TiTaNbCo9 [Amm2], neutral Co vacancy (next to 8 Co, 1 Nb, 1 Ta and 2 Ti), 24-atom cell, from the pure elements | DFT (LDA) (remark: doubtful: it includes the strain energy of another functional's geometry) | formation enthalpy 2.37 eV
CaY2Cu [P4/mmm], neutral Cu vacancy, 32-atom cell, from the pure elements | hybrid DFT (HSE06) (remark: doubtful: it includes the strain energy of another functional's geometry) | formation enthalpy 1.32 eV
Mo4NiCuAl10 [Pmmm], neutral Mo vacancy (site 1 of 3), 32-atom cell, from the pure elements | DFT-PBEsol | formation enthalpy 1.71 eV
Ba₂MgP₂ [Cmc2₁], V_P⁰ (8-fold site), 30-atom host supercell, chemical potentials taken from the elemental phases | DFT (r2SCAN) | formation enthalpy 3.77 eV
V₃FeGaSe₈ [R3m], v_V⁰, 26-atom host supercell, chemical potentials taken from the elemental phases | DFT (r2SCAN) (remark: doubtful: the cells may differ in a second way, such as a distortion that only some of them made, so their differences needn't come from the stated change) | formation enthalpy 3.06 eV
MgCd₂S₃ [Cm], V_S⁰ (site 2 of 6), 36-atom host supercell, chemical potentials taken from the elemental phases | hybrid DFT (HSE06) (remark: doubtful: it includes the strain energy of another functional's geometry) | formation enthalpy 2.90 eV
HfPtGe [P31m], V_Hf⁰, 27-atom host supercell, chemical potentials taken from the elemental phases | DFT-PBEsol | formation enthalpy 2.52 eV
Mg₃Y₃PdCuGa [P3], Yᵢ⁰, 27-atom host supercell, chemical potentials taken from the elemental phases | hybrid DFT (HSE06) (remark: doubtful: it includes the strain energy of another functional's geometry) | formation enthalpy 3.51 eV
PtSeTe [P3̄m1], V_Pt⁰ (next to 3 Se and 3 Te), 36-atom host supercell, chemical potentials taken from the elemental phases | rVV10 | formation enthalpy 1.91 eV
Cd₆HgSe₇ [R3m], Hg_Cd⁰ (site 3 of 6), 42-atom host supercell, chemical potentials taken from the elemental phases | DFT (r2SCAN) | formation enthalpy 1.05 eV
NbSe2ICl [P-1], neutral I-on-Cl antisite, 30-atom cell, from the pure elements | SevenNet-l3i5+D3(BJ) (machine-learned potential) | formation enthalpy 0.76 eV
Y₂Ir₃Rh [R3̄m], Y_Rh⁰, 24-atom host supercell, chemical potentials taken from the elemental phases | rMS-RPBEl (remark: doubtful: it includes the strain energy of another functional's geometry) | formation enthalpy 2.22 eV
Pt5GaP [P4/mmm], neutral Pt interstitial, 28-atom cell, from the pure elements | DFT (r2SCAN) | formation enthalpy 3.04 eV
InAl₅P₃Sb₃ [P3m1], V_P⁰ (site 1 of 3), 48-atom host supercell, chemical potentials taken from the elemental phases | DFT-PBEsol (remark: doubtful) | formation enthalpy 2.69 eV
MgCd₅S₆ [P3m1], V_Cd⁰ (site 3 of 5), 48-atom host supercell, chemical potentials taken from the elemental phases | SevenNet-l3i5 (machine-learned potential) | formation enthalpy 3.09 eV
KIn₂ClBr₂ [I4/mmm], V_Br⁰, 30-atom host supercell, chemical potentials taken from the elemental phases | r2SCAN+rVV10 (remark: doubtful: it includes the strain energy of another functional's geometry) | formation enthalpy 3.19 eV
Y₄BiTe₃ [Cmmm], V_Bi⁰, 32-atom host supercell, chemical potentials taken from the elemental phases | DFT-PBEsol | formation enthalpy 2.82 eV
ordered Hf₂.₅Ti₂.₅Ge₃ [Amm2], Oᵢ⁰, 32-atom host supercell, chemical potentials taken from the elemental phases | hybrid DFT (HSE06) (remark: doubtful: it includes the strain energy of another functional's geometry) | formation enthalpy -5.26 eV
MgIr₄NiGa₂ [P4/mmm], Ir_Ni⁰, 32-atom host supercell, chemical potentials taken from the elemental phases | DFT (r2SCAN) | formation enthalpy 1.41 eV
Ca₃Ag₃As₂Sb [P31m], Ag_As⁰, 27-atom host supercell, chemical potentials taken from the elemental phases | DFT-PBEsol | formation enthalpy 2.69 eV
NiAg5Cu6Sn4 [Pm], neutral Sn vacancy (next to 8 Ag and 4 Cu), 32-atom cell, from the pure elements | DFT (LDA) (remark: doubtful: it includes the strain energy of another functional's geometry) | formation enthalpy 1.28 eV
Mg₅Ga₄Al₄ [P1̄], V_Mg⁰ (4-fold site), 26-atom host supercell, chemical potentials taken from the elemental phases | optB88-vdW (remark: doubtful: it includes the strain energy of another functional's geometry) | formation enthalpy 1.01 eV
ordered GaTe₀.₅S₀.₅, Ga_S⁰ in a sheet, 48-atom host supercell, chemical potentials taken from the elemental phases | hybrid DFT (HSE06) (remark: doubtful: it includes the strain energy of another functional's geometry) | formation enthalpy 2.73 eV
Sc₃Ni₈In [R3m], Ni_Sc⁰ (next to 12 Ni and 4 Sc), 36-atom host supercell, chemical potentials taken from the elemental phases | r2SCAN+rVV10 (remark: doubtful: it includes the strain energy of another functional's geometry) | formation enthalpy 1.33 eV